Calculated properties

* hydroxylated (-111) face of monoclinic-phase ZrO2 bearing 4.5 bridging OH groups per square nanometer, Zr atom (in C5H6OZr; bonded to O and 5 C, and to 3 O of the surface) of the adsorbed product of the step (O)2Zr(C5H5)(NMe2)* + H2O → (O)2Zr(C5H5)(OH)* + HNMe2 (earlier: ZrCp(NMe2)3 binds at O-H and loses NMe2 as HNMe2, then the grafted group loses NMe2 as HNMe2 to another O-H), surface coverage 0.75 nm⁻²: PBEsol ΔSCF on r2SCAN+rVV10 geometries (remark: its lab check passed, but had no case like this; the product may have lower forms; less sure for a transition metal in a compound) XPS chemical shift of Zr 3d5/2 from the substrate component -0.20 eV